Crystal & Symmetry & Case & Method & Remark & Result \\
\hline
Al6IrNiPt2 & P3m1 & - & hybrid DFT (HSE06) & - & computed band gap E$_g$ 0.00 eV \\
Zn$_4$Hg$_3$Se$_3$Te$_4$ & R3m & - & AM05 & doubtful: it includes the strain energy of another functional's geometry & enthalpy of formation -0.29 eV atom⁻¹ \\
PdPt$_2$Ni$_4$ & C2/m & - & DFT-LDA & - & magnetic moment 0.49 μB per atom \\
tetragonal CHN & I4mm & - & r2SCAN+D3(BJ) & - & wavenumber of the lowest-lying optical phonon at the Brillouin zone centre (negative if imaginary) 217.3 cm^-1 \\
ScMnIr$_4$ & F-43m & - & DFT (r2SCAN) & not the ground state & average volume per atom 16.4 Å³/atom \\
PN$_2$F$_5$ & P1 & - & DFT-LDA & - & computed band gap E$_g$ 7.30 eV \\
RhCo$_3$Ni$_2$Pt$_6$ & I4/mmm & - & DFT (PBEsol) & - & polycrystalline transverse sound velocity 2.694 km s⁻¹; θ$_D$ from the mean sound velocity 379.5 K \\
LiLaO2 & P4/nmm & on the lattice of LiYO2 & hybrid DFT (HSE06) & - & computed minimum direct band gap 2.314 eV \\
Cs$_2$LiYI$_6$ & Fm-3m & +2% axial strain in the [110] direction & DFT (r2SCAN) & - & strain energy 0.994 meV atom⁻¹; uniaxial normal stress (compression negative) 0.379 GPa \\
Li$_4$Au$_3$Sb & I4/mmm & - & DFT (r2SCAN) & - & wavenumber of the lowest-lying optical phonon at the Brillouin zone centre (negative if imaginary) 48.96 cm^-1 \\
Mg$_4$STe$_3$ & P3m1 & - & vdW-DF-cx & - & computed minimum direct band gap 2.031 eV \\
Zn3PbHg2S6 & P1 & - & MACE-MPA-0 (machine-learned potential) & - & G$_{Hill}$ 12.65 GPa; VRH-averaged elastic modulus E 34.96 GPa; VRH Poisson's ratio 0.382; longitudinal wave velocity of the polycrystalline aggregate 3.421 km s⁻¹; polycrystalline transverse sound velocity 1.495 km s⁻¹; θ$_D$ from the mean sound velocity 173.3 K \\
In5Br4I & C2/m & - & DFT (r2SCAN) & doubtful & electron band mass 0.28 m₀ \\
MoWAl6 & C2/m & - & rev-vdW-DF2 & - & mean density of states in a window of roughly ±0.2 eV centred on E$_F$ 0.606 states/eV per atom; spin polarization near the Fermi level 0.25 %; maximum atom-resolved spin moment 0.356 μB \\
MnFe2MgN & P4/mmm & - & hybrid DFT (HSE06) & doubtful: it includes the strain energy of another functional's geometry & enthalpy of formation 0.17 eV atom⁻¹ \\
LiBSe2 & I-42d & - & DFT-LDA & - & electron band mass 0.39 m₀ \\
Ti6Ga2C & Fm-3m & - & MACE-MPA-0 (machine-learned potential) & - & longitudinal wave velocity of the polycrystalline aggregate 6.275 km s⁻¹; polycrystalline transverse sound velocity 3.184 km s⁻¹; θ$_D$ from the mean sound velocity 430.7 K \\
BaPtBiO$_6$ & P-31c & - & TM & doubtful: it includes the strain energy of another functional's geometry & ΔE relative to the P312 configuration -0.707 meV atom⁻¹ \\
Hf$_2$MnPt$_9$ & P4/mmm & - & BEEF-vdW & - & enthalpy of formation -0.84 eV atom⁻¹ \\
CaZn3In & I4mm & +2% biaxial strain in the (100) plane, other dimensions held & MACE-MPA-0 (machine-learned potential) & - & strain energy 5.363 meV atom⁻¹; average in-plane normal stress (+ tensile, − compressive) 1.901 GPa \\
Ti$_5$Ru$_6$ & Immm & - & DFT (r2SCAN) & - & average volume per atom 15.1 Å³/atom \\
monoclinic benzene (C$_6$H$_6$) & - & +3% equibiaxial strain in (001) & HSE06+D3 & - & a-axis lattice constant 5.805 angstrom; b-axis lattice constant 5.729 angstrom; c-axis length 7.652 angstrom; ρ 1.102 g/cm3; average nearest-neighbor distance 1.083 angstrom; shortest C–X distance (X in the first shell) 1.083 angstrom \\
LaN2 & Fm-3m & - & PBEsol+SOC & - & mean density of states in a window of roughly ±0.2 eV centred on E$_F$ 1.361 states/eV per atom \\
LiHfCoGe & F-43m & - & WC & - & bulk modulus K 148 GPa \\